Calculated properties

GGA-PBEsol run on Al_N in the TiN(001)/m-HfO2(010)/TiN(001) stack, at interface 1, 2.4 Å from the electrode's outer plane, bonded to 5 Ti, 9.4×10¹³ per cm² (remark: one site in one model; the defect moves or rebonds away from this site; not checked against measurements) finished: formation energy at the electrode's Fermi level (against fcc Al and N2 molecules) = 2.73 eV
r2SCAN+rVV10 run on β-Si3N4(10-10) with 4.5 × 10¹⁴ Cl atoms/cm² adsorbed on the previously clean surface, periodic surface cell, 1.32 nm² in area (remark: a rebuilt layer, which a real surface needn't reach) finished: avg. Bader partial charge prior to modification, surface Si binding 1 added Cl = 3.12 e, ⟨q_Bader⟩ after modification, surface Si coordinated by 1 added Cl = 3.17 e, starting mean length of the surviving Si–N back bonds at surface Si to which 1 added Cl will be bonded = 1.666 angstrom, average backbond length to N after the modification for surface Si bound to 1 of the added Cl (intact backbonds only) = 1.736 angstrom
LC-ωPBE-D3(BJ)/SMD//B3LYP-D4 run on Hf-O bond breaking by F⁻(aq) in HfO2 modeled as a Hf(OH)3-OHf(OH)3 cluster, 1 further explicit water, etchant at 1 mol/L, a path on which the metal first binds the new group (remark: this method missed its lab check; includes the metal's uptake of water; the metal may hold too few waters; with so few waters the separated reactants lie too high, so the etchant seems too reactive; forms with a further bridge, which can be much lower, were left out) finished: G(reactant complex) − G(separated reactants) at 25 °C = -31.0 kJ/mol, first transition-state free energy referenced to the reactants at infinite separation (hafnium–fluorine bond formation, 25 °C) = -28.0 kJ/mol, G(first intermediate) − G(separated reactants) at 25 °C (intermediate with the bond intact and a new non-water group on the metal) = -97.6 kJ/mol, ΔG of TS2 vs. separated reactants (H transfer, 25 °C) = -43.6 kJ/mol, relative Gibbs energy ΔG of INT2 (bond uncleaved, incoming non-water group bound to the metal, 25 °C, separated reactants as zero) = -98.8 kJ/mol, G_rel of the 3rd TS (Hf-O bond-breaking step, T = 25 °C, zero at isolated reactants) = -34.3 kJ/mol
RPBE ΔSCF on r2SCAN+rVV10 geometries run on bare NiAl(110), C atom (bonded to 2 H and O, and to Ni of the surface) of intact adsorbed HCHO, coverage 1.08 per nm² (remark: its lab check passed, but had no case like this) finished: C 1s core-level binding energy relative to E_F (calibrated against one experimental peak) = 284.44 eV
optB86b-vdW run on a 5-layer stack of MoS2 in AbA BaB AcA CbC BcB stacking, sites lettered from the bottom, anions in capitals (remark: not checked against measurements) finished: valence band maximum with respect to the top-surface vacuum level = -5.550 eV, vacuum-aligned CBM (top-side vacuum reference) = -4.605 eV
rev-vdW-DF2//r2SCAN+rVV10 run on CoCl2 (10-14) surface, reaction Co* + 2 Cl* + DME(g) → Co vacancy + CoCl2(DME)(g) (DME = 1,2-dimethoxyethane) at a top Co atom (originally bonded to 5 Cl), periodic surface cell, 1.49 nm² in area (remark: not checked against measurements) finished: energy of the overall reaction per atom removed = 0.91 eV
rev-vdW-DF2 run on 3-layer WS2 with AbA BcB CaC stacking, planes listed from the bottom, A/B/C for anions, doped via symmetric top and back gates, Fermi-Dirac smearing of 300 K, coordinates frozen, lower vacuum potential subtracted from upper, both extrapolated to halfway between the outermost atoms (remark: the same calculation in r2SCAN+rVV10 missed its lab check) finished: electrostatic potential step at n_e = 3×10¹³ cm⁻² = -32.2 mV
RPBE run on the hcp Ru(0001) / 3 atomic planes of Ta-terminated rock-salt TaN(111) / CsCl-type NiAl(110) junction, listed from the bottom up, matched at 21:16:11 surface cells, strained by up to 2.9%, each crystal's close-packed rows turned from the last one's by 11° then 11° (remark: the same calculation in r2SCAN missed its lab check; an idealized interface) finished: W_ad of the Ru(bottom)/TaN interface = 4.86 J m-2, work of adhesion between the TaN and the upper NiAl = 3.54 J m-2
scalar-relativistic LDA run on isolated neutral Na–Tl atom pair, spin treatment: unrestricted, state: lowest found (remark: unlike r2SCAN's) finished: net number of unpaired spins at a separation of 2.4 Å = 0.00, net number of unpaired spins at a separation of 2.6 Å = 0.00, net number of unpaired spins at a separation of 2.8 Å = 0.00
LDA run on wurtzite Al0.83Sc0.17N doped with O (6.25% of anion sites), charge-compensated by cation vacancies (2.08% of cation sites), unstressed, disorder represented by a single Al39Sc8N45O3 quasirandom cell finished: static relative permittivity ε_r normal to c at constant strain = 8.74, κ_33 (static, fixed strain) = 12.54
r2SCAN with HSE06 band edges + a hydrogenic model with r2SCAN's band mass run on w-indium mononitride, H_N (remark: an unsure finite-size correction; this method missed its lab check) finished: (2+/+) CTL above the VBM = 0.66 eV, (2+/+) CTL below the CBM = 0.02 eV, (+/0) CTL above the VBM = 0.67 eV, (+/0) CTL below the CBM = 0.01 eV
PBE0-D3(BJ) run on gas-phase reaction PH2Me → PH + CH4 (remark: not checked against measurements; the products need a change of spin) finished: Δ‡H at 298 K (one step) = 262.6 kJ/mol, Δ‡S (one step, 298 K, 1 bar) = 16 J/(mol K)
PBE0-D3(BJ)//ωB97X-D3(BJ) run on gas-phase DEA channel CF3CH=CHF + e⁻ → CHFCHCF2⁻ + F, parent molecule: (E)-1,3,3,3-tetrafluoropropene (remark: not checked against measurements) finished: thermochemical threshold E_th(0 K) = 4.12 eV
PBE0-D3(BJ) on r2SCAN+rVV10 geometries run on amorphous InGaZnO4, reaction Zn-O + H2O → Zn-OH + H-O of one molecule with one Zn-O bond, at one 1.97 Å bond picked for a low transition state, with the attacked Zn bonded to 4 O, and the leaving O to 2 Zn and 2 In at angles of 84°, 113° and 166° to the bond (remark: a learned potential made the glass; the attacked bond doesn't fully break) finished: calculated E_LUMO − E_HOMO at Γ for the TS cell = 3.34 eV, calculated supercell band gap at Γ in the product state = 3.32 eV
HSE06 run on Cl on O's site in amorphous In-Zn oxide (In:Zn = 1:3), at an O site originally bonded to Zn at 1.97 Å, Zn at 1.99 Å, Zn at 2.06 Å, In at 2.22 Å (remark: a learned potential made the glass; not checked against measurements; one site in one model) finished: (+/−) CTL below the CBM = -1.49 eV
r2SCAN+rVV10 run on SiH(NMe2)3 adsorbed on AlN(0001), with NH2 on three in four of the top Al atoms and NH3 on the rest, molecular adsorption, coverage 1.00 nm⁻² (remark: not checked against measurements; the slab has an unscreened polarization field) finished: E_ads (negative for stable adsorption) = -0.63 eV
rev-vdW-DF2 run on atomic N on the Si-terminated hexagonal MoSi2(10-11) surface, 1.4 nitrogen atoms per square nanometre, energetically most favourable site finished: height of N relative to the top atomic plane of the clean surface = 0.44 angstrom, closest nitrogen–silicon contact distance = 1.77 angstrom, closest nitrogen–molybdenum contact distance = 2.11 angstrom, Bader charge on N = -1.86 e
harmonic transition-state theory on RPBE//rev-vdW-DF2 run on the reaction SiH3N(C(CH3)(NCH(CH3)2))(CH(CH3)2)* → iPr-amd* + SiH3* on Co(0001), iPr-amd: N,N'-diisopropylacetamidinate (remark: the path may rise further; it probably has a faster way to split; only an estimate, as no saddle converged; further bonds break past the saddle) finished: log10 of the reverse rate constant in s⁻¹ at 300 °C, per site at unit coverages = -2.7, log10 of the reaction probability per gas-surface collision at 300 °C = -20.4
scalar-relativistic MP2 run on isolated neutral F–Nb atom pair, most stable electronic state found, E = 0 for the dissociated atoms (remark: not checked against measurements; less sure, as one determinant describes the pair poorly) finished: interaction energy ΔE_int at 1.6 Å = -4.580 eV
a collision-limit estimate on PBE0-D3(BJ) run on gas-phase reaction ZnH(NEt2) → Zn(NEt2) + H (remark: not checked against measurements) finished: upper bound on log10(k∞/s⁻¹) at 200 °C = -19.5, upper bound on log10(k∞/s⁻¹) at 300 °C = -13.1, upper bound on log10(k∞/s⁻¹) at 400 °C = -8.7
LAK run on δ-Pd2Al3 in P-3m1 (remark: not checked against measurements) finished: specific Sharvin conductance, (0001) plane = 0.423 ×10¹⁵ S/m², specific Sharvin conductance, (10-10) plane = 0.541 ×10¹⁵ S/m², specific Sharvin conductance, (11-20) plane = 0.533 ×10¹⁵ S/m², specific Sharvin conductance, (10-11) plane = 0.513 ×10¹⁵ S/m², ⟨G/A⟩ in the ballistic limit, averaged over all plane normals = 0.505 ×10¹⁵ S/m²
rev-vdW-DF2 run on an adlayer of atomic W on W(110), 1.14 nm² cell (remark: not checked against measurements; at best metastable in rev-vdW-DF2; a forced packing, past saturation) finished: adlayer formation energy per adsorbate at 14.9/nm², with bulk W as the reference state = 0.31 eV
r2SCAN+rVV10 run on HCHO on O-precovered Ir(111) (quarter monolayer, fcc hollows, 2×2 periodicity), coverage 0.98 per nm², reacted: split into CHO (on Ir and O) and H (on Ir), 1 C-H bond opened (remark: not checked against measurements; other products may be lower) finished: reactive adsorption energy from the gas (negative if exothermic) = -2.46 eV
harmonic transition-state theory on rev-vdW-DF2 run on elementary step Hf(N(CH3)2)(ads) → Hf(ads) + N(CH3)2(ads) on the mixed Hf/N-terminated HfN(100) surface (remark: this method missed its lab check on barriers; the program warned about an electronic state) finished: log10 k_f(200 °C) in s⁻¹ = -0.2, log10 k_f(300 °C) in s⁻¹ = 2.1, log10 k_f(400 °C) in s⁻¹ = 3.6, log10 of the reverse rate constant in s⁻¹ at 300 °C, per site at unit coverages = 8.6
DD-PBE0 on HSE06 geometries run on m-zirconium(IV) oxide, Sb_Zr, charge 0, spin 1/2, about C1 symmetry, nucleus: O with 3 Zr at 2.11 to 2.22 Å, 2.55 Å from the atom with the most spin (remark: this charge is never the stable one) finished: ¹⁷O hyperfine coupling (A_xx + A_yy + A_zz)/3 = -18.1 MHz, ¹⁷O dipolar hyperfine coupling T (A∥ = a_iso + 2T) = -6.38 MHz, atomic spin population (Voronoi partitioning) = 0.045 electrons
ωB97X-D3(BJ) run on gaseous Pt(CO)3⁺, doublet, cation of: tricarbonylplatinum finished: ZPVE = 0.644 eV, lowest harmonic frequency = 65 cm⁻¹, largest harmonic wavenumber = 2329 cm⁻¹
r2SCAN+rVV10 run on Si(100)-(2×1), with one H on each dimer atom, etch step (*Si)2(*SiH)SiH + H(g) → (*Si)(*SiH)SiH2 + *Si (H• breaking the Si-Si back bond; doped with P; P in place of a subsurface Si, two bonds from the site), 1.18 nm² cell (remark: this method missed its lab check on barriers; for very heavy doping, and the dopant's effect is uncertain by about 0.1 eV; no saddle was found; semilocal DFT tends to lower or remove radicals' barriers) finished: kinetic barrier from the starting point of the reaction pathway = 0.00 eV
HSE06 on r2SCAN geometries run on amorphous In-Ga-Zn oxide (In:Ga:Zn = 5:1:3), In atom (bonded to 6 O; to 5 O without the defect; 2.80 Å from the defect) at interstitial H (charge +1; as a hydroxyl; nearest metals Zn at 2.2 Å, Ga at 2.4 Å, In at 2.5 Å, In at 2.8 Å and In at 2.9 Å) (remark: such values missed their lab check, which had only other elements; a learned potential made the glass; the sign means little, as η is near 1) finished: indium-115 quadrupolar coupling C_Q = -347 MHz
RPBE//r2SCAN+rVV10 run on originally adsorbate-free (101) facet of anatase TiO2 after an uptake of 7.8 HBr per nm², removal of one surface atom as H2O(g), periodic surface cell, 1.16 nm² in area (remark: not checked against measurements; a rebuilt layer, which a real surface needn't reach; an upper bound) finished: E_removal (easiest site found, any ligands from the surface) = 0.53 eV
rev-vdW-DF2 run on SiIOC(CH3)(CHC(CH3)(O)) adsorbed on Ni/Si-terminated NiSi(111) finished: net atoms-in-molecules (AIM) charge of the adsorbate = -2.48 e, Δφ on adsorption at 1.16 nm² per adsorbate = -0.04 eV, highest adsorbate normal-mode frequency (harmonic approximation) = 3056 cm⁻¹
DD-r2SCAN run on α-quartz silicon(IV) oxide, Va_O, net magnetization 1 μB (q = +1), 0 μB (q = 0), metastable geometry for q = 0 (remark: one charge is never the lowest (negative U)) finished: offset ΔQ of the potential energy curve minima for charge states +1 and 0 = 2.34 amu^½ Å, largest shift in atomic position between the relaxed +1 and 0 charge states = 0.33 angstrom
ωB97X-D3(BJ) run on gaseous AsH(NMe2), name: (dimethylamido)hydridoarsenic finished: charge on the As atom from Hirshfeld population analysis (HPA) = 0.07 e, Hirshfeld charge on the terminal H atom bonded to the central As = -0.03 e, sum of Hirshfeld atomic charges in the dimethylamido ligand = -0.04 e, Hirshfeld spin on As = 0.72, Hirshfeld atomic spin population of the lone hydrogen atom on the central arsenic = 0.02, Hirshfeld spin pop. on NMe2 = 0.25